Simulation summary

Compound  Case  Theory  Remark  Result
dissociation step *SiI(CH$_{3}$)$_{3}$ → *SiI(CH$_{3}$)$_{2}$ + *CH$_{3}$ on the (110) facet of Mo  -  RPBE//rev-vdW-DF2  not checked against measurements  reaction energy with each species adsorbed separately 1.22 eV
NH$_{2}$NH* → NH$_{2}$N* + H* on N/Ti-terminated TiN(100)  -  RPBE//rev-vdW-DF2  not checked against measurements  reaction energy with each species adsorbed separately 1.12 eV
reaction Ru(Me-amd)* → Ru(CH3NC(CH3)NCH2)* + H* on Ru(10-15)  Me-amd: N,N'-dimethylacetamidinate  rev-vdW-DF2  this method puts whole depositions too far uphill  reaction energy with each species adsorbed separately -0.28 eV
amorphous SiO2 with 4.1 OH per nm²  reaction O-H* + SiH3(NSi2H6) → O-SiH2(NSi2H6)* + H2, 1.45 nm² cell  rev-vdW-DF2//r2SCAN+rVV10  not checked against measurements; one patch of a glass that a learned potential made; the slab has a lower form  adsorbed-product state energy with respect to the isolated reactants -1.34 eV; net reaction energy with reactants and products at infinite separation -1.29 eV; by-product desorption energy 0.06 eV
clean Cu(111) surface  reaction Ta(NMe2)5 → C10H29N5Ta* + H* (by C-H scission; Ta(NMe2)5 = pentakis(dimethylamido)tantalum) at a full inhibitor layer of acetic acid (bound by AcOH → C2H3O2* + ½ H2; 6.7 per nm²), slab cell with a surface area of 1.48 nm²  r2SCAN+rVV10  not checked against measurements; a product has no bond to the surface, and might desorb; the inhibitors move aside, over an unknown barrier  adsorbed-product state energy with respect to the isolated reactants 1.16 eV
clean Si(001)-2×1  reaction PH3(g) → PH2* + H* (dissociative adsorption) at neighbouring atoms of two dimers in one row (bare Si and bare Si), 2.36 nm² cell  RPBE//r2SCAN+rVV10  not checked against measurements; the path was followed in a higher electronic state  product energy referenced to the separated reactants -1.46 eV
dissociation of adsorbed BHOC(CH$_{3}$)(CHC(CH$_{3}$)(O)) into acac* and BH* on Rh(111)  acac: acetylacetonate  r2SCAN+rVV10//rev-vdW-DF2  not checked against measurements; the slab's lower magnetic state isn't used  reaction energy with each species adsorbed separately 0.62 eV
Ge(001)-(2×1) with no spectator adsorbates around the reaction site  reaction H* + H* → H2(g) (recombinative desorption) at neighbouring atoms of two dimers in one row (Ge-H and Sn-H), lateral cell area of 2.56 nm²  rev-vdW-DF2//r2SCAN+rVV10  not checked against measurements  reaction energy to the separated products 0.29 eV; reaction energy ΔE before by-product desorption, products adsorbed 0.32 eV; product desorption energy -0.03 eV
SiF$_{3}$N(CH$_{3}$)$_{2}$(ads) → SiF$_{2}$N(CH$_{3}$)$_{2}$(ads) + F(ads) on Ni-terminated δ-Ni$_{2}$Si(100) (axes b < a < c)  -  rev-vdW-DF2  not checked against measurements  reaction energy with each species adsorbed separately -0.13 eV
clean W(110) surface  reaction Hf(NMe2)4 → C8H23HfN4* + H* (by C-H scission; Hf(NMe2)4 = tetrakis(dimethylamido)hafnium) at a full inhibitor layer of CF3COOH (bound by CF3COOH → C2OF3* + O* + ½ H2; 3.4 per nm²), slab cell with a surface area of 1.48 nm²  rev-vdW-DF2//r2SCAN+rVV10  not checked against measurements; a product has no bond to the surface, and might desorb  adsorbed-product state energy with respect to the isolated reactants -1.68 eV
amorphous TiO2 with 4.1 OH per nm²  reaction O-H* + MoO2(acac)2 → O-MoO(OH)(acac)2* (MoO2(acac)2 = bis(acetylacetonato)dioxomolybdenum), 1.46 nm² cell  ωB97M-V//r2SCAN+rVV10  not checked against measurements; one patch of a glass that a learned potential made  adsorbed-product state energy with respect to the isolated reactants -1.03 eV
bare Pt(111)  reaction MoO2Cl2 → MoO2Cl* + Cl* at a full inhibitor layer of acetylacetone (enol) (bound by Hacac → C5H7O2* + ½ H2; 2.4 per nm²), 1.67 nm² cell  optB88-vdW//r2SCAN+rVV10  not checked against measurements; the inhibitors move aside, over an unknown barrier  adsorbed-product state energy with respect to the isolated reactants -0.73 eV
bare Co(0001)  reaction [C6H5N]H* + MoO2Cl2 → [C6H5N]MoO2Cl* + HCl at a full inhibitor layer of aniline (bound by aniline → C6H6N* + ½ H2; 2.0 per nm²), 1.47 nm² cell  r2SCAN+rVV10  not checked against measurements; the separated products may be too high  net reaction energy with reactants and products at infinite separation -1.92 eV
AlCl4* → AlCl3* + Cl* step on the Al-terminated γ-TiAl(110) slab  -  RPBE//rev-vdW-DF2  this method puts whole depositions too far uphill  reaction energy with each species adsorbed separately -0.37 eV
elementary step AlBrCl* + * → AlBr* + Cl* on Al$_{3}$Ti(110) with Al termination  -  optB88-vdW//rev-vdW-DF2  this method puts whole depositions too far uphill  reaction energy with each species adsorbed separately 0.36 eV
Si(001) surface with a 2×1 surface unit cell and Cl termination  reaction SiH4(g) + Cl* → H* + SiH3Cl(g) (exchange with a surface group; the two bonds swap partners) at a surface Ge atom next to Si, lateral cell area of 2.36 nm²  ωB97M-V//r2SCAN+rVV10  not checked against measurements; other bonds change too  net reaction energy including product desorption, from separated reactants to separated products -0.27 eV; product-complex energy relative to the separated reactants (products adsorbed, not yet desorbed) -0.33 eV
dissociation of adsorbed Ni(CH$_{2}$CHCH) into adsorbed Ni and adsorbed CH$_{2}$CHCH on the mixed Al/Ni-terminated NiAl(110) surface  -  optB88-vdW//rev-vdW-DF2  this method puts whole depositions too far uphill  reaction energy with each species adsorbed separately 0.48 eV
hydroxylated monoclinic HfO2(-111), with 2.3 terminal OH and 2.3 bridging OH per nm²  reaction O-H* + HfCp(NMe2)3 → O-Hf(C5H5)(NMe2)2* + HNMe2 (first ligand exchange), 1.31 nm² cell  RPBE//r2SCAN+rVV10  not checked against measurements; other bonds change too  net reaction energy including product desorption, from separated reactants to separated products 0.23 eV; product-complex energy relative to the separated reactants (products adsorbed, not yet desorbed) 1.31 eV
amorphous Si$_{3}$N$_{4}$ with 4.3 NH$_{2}$ and 4.3 NH per 100 Å² of surface  reaction N-H* + MoO2Cl2 → N-MoO2Cl* + HCl at a full inhibitor layer of hexafluoroacetylacetone (enol) (bound by Hhfac + NH2* → C5HO2F6* + NH3; 1.7 per nm²), less one molecule per cell,, slab cell with a surface area of 1.16 nm²  rev-vdW-DF2//r2SCAN+rVV10  not checked against measurements; its edge-sharing tetrahedra may be unusually reactive; one patch of a glass that a learned potential made; the slab has a lower form  net reaction energy with reactants and products at infinite separation -0.08 eV
the reaction CH2CHCH* → CHCHCH* + H* on Si-terminated tetragonal MoSi2(112)  -  optB88-vdW//rev-vdW-DF2  not checked against measurements  reaction energy with each species adsorbed separately 0.29 eV
hydroxylated ZrO$_{2}$($\bar{1}$11) in the monoclinic phase, with 4.5 bridging OH/nm²  reaction MoCl5 → MoCl4* + Cl* at a full inhibitor layer of (dimethylamino)trimethylsilane (bound by SiMe3(NMe2) + H* → SiC3H9* + C2H7N; 3.0 per nm²), slab cell with a surface area of 1.33 nm²  r2SCAN+rVV10  not checked against measurements; in the adsorbed product the ligand only bridges to the surface  adsorbed-product state energy with respect to the isolated reactants -0.16 eV
reaction Al(EtCp)(CH3)2* → Al(CH3)2* + (EtCp)* on Al/Ir-terminated IrAl(110)  -  r2SCAN+rVV10//rev-vdW-DF2  this method puts whole depositions too far uphill  reaction energy with each species adsorbed separately 0.27 eV
surface dissociation of adsorbed H$_{2}$ to 2 adsorbed H atoms on the silicon-terminated (110) facet of Mo$_{3}$Si  -  RPBE//rev-vdW-DF2  not checked against measurements  reaction energy with each species adsorbed separately 0.30 eV
amorphous SiOₓ with x = 1.5 (modelled as Si44O66)  reaction Si-O + HF → Si-F + H-O of one molecule with one Si-O bond, mean over 3 typical bonds  rev-vdW-DF2 on r2SCAN+rVV10 geometries  the same calculation in r2SCAN+rVV10 missed its lab check on reaction energies; the glass is a bond-switching model  energy change on reaction, starting from the free gas and the gas-free glass (negative when favoured) 0.36 eV
decomposition of surface-bound IrF$_{4}$ to surface-bound IrF$_{3}$ and fluorine adatom on Ir(111)  -  rev-vdW-DF2  this method puts whole depositions too far uphill  reaction energy with each species adsorbed separately -0.56 eV
decomposition of adsorbed SiClN(C(CH$_{3}$)(NCH$_{3}$))(CH$_{3}$) to adsorbed SiN(C(CH$_{3}$)(NCH$_{3}$))(CH$_{3}$) and adsorbed Cl over the Co/Si-terminated (100) surface of CoSi  -  RPBE//rev-vdW-DF2  not checked against measurements  reaction energy with each species adsorbed separately 0.35 eV
CHC(a) → CH(a) + C(a), NiSi$_{2}$(111), Si termination  -  RPBE//rev-vdW-DF2  not checked against measurements  reaction energy with each species adsorbed separately 1.23 eV
surface reaction Mo(NH)(OH)(ads) → Mo(NH)(ads) + OH(ads) on Mo/N-terminated β-Mo$_{2}$N(001)  -  RPBE//rev-vdW-DF2  this method puts whole depositions too far uphill; the program warned about an electronic state  reaction energy with each species adsorbed separately 1.40 eV
decomposition of surface-bound Si$_{3}$H$_{8}$ to surface-bound SiH$_{3}$SiH$_{2}$ and SiH$_{3}$ on silicon-terminated tetragonal WSi$_{2}$(112)  -  r2SCAN+rVV10//rev-vdW-DF2  not checked against measurements  reaction energy with each species adsorbed separately -1.58 eV
decomposition of surface-bound SiI$_{3}$OCH(CH$_{3}$)$_{2}$ to surface-bound CH$_{3}$CH(CH$_{3}$)O and SiI$_{3}$ on silicon-terminated C54-TiSi$_{2}$(111)  -  r2SCAN+rVV10//rev-vdW-DF2  not checked against measurements  reaction energy with each species adsorbed separately -0.68 eV
reaction CoCp(CO)2* + H* → Co(CO)2* + CpH* on Co/Si-terminated CoSi2(110)  -  RPBE//rev-vdW-DF2  this method puts whole depositions too far uphill  reaction energy with each species adsorbed separately -0.98 eV
AlN(0001) with 0.75 ML NH$_{2}$ and 0.25 ML NH$_{3}$ on the surface Al atoms, after the reaction N-H* + MoF$_{6}$ → N-MoF$_{5}$* + HF  reaction MoF5* + H2 → MoHF4* + HF, slab cell with a surface area of 1.00 nm²  HSE06-D3(BJ)//r2SCAN+rVV10  not checked against measurements; the adsorbed by-product has given its proton to another atom; the polar slab has an unscreened field; the precursor's own reaction is doubtful; the reference surface relaxed to a lower form  adsorbed-product state energy with respect to the isolated reactants 0.51 eV; by-product desorption energy 0.14 eV